Crystal & Case & Method & Remark & Result \\
\hline
amorphous InGaZnO4 & Zn atom (neighbours O at 1.91, 1.97 and 2.03 Å; H at 1.67 Å; nearest metal Ga at 3.08 Å; 1.58 Å from the defect) at an O vacancy holding one H (charge -1; as H on metal; the missing O was bonded to 2 In, 1 Ga and 1 Zn; nearest metals Zn at 1.6 Å, Ga at 2.2 Å, In at 2.4 Å, Ga at 3.1 Å and In at 3.3 Å) & DFT-r2SCAN & such values missed their lab check; a learned potential made the glass; metals trap two of the electrons, and in HSE06 such forms are almost never as stable as charge +1 & quadrupole coupling C_Q of ⁶⁷Zn 13.1 MHz; field-gradient asymmetry η 0.58 \\
amorphous oxide of In and Zn in the atomic ratio 1:1 & Zn atom (bonded to 4 O at 1.91 to 2.10 Å), quenched, defect-free, sample ID 4 & HSE06 on r2SCAN geometries & such values missed their lab check; a learned potential made the glass & quadrupole coupling C_Q of ⁶⁷Zn 27.6 MHz \\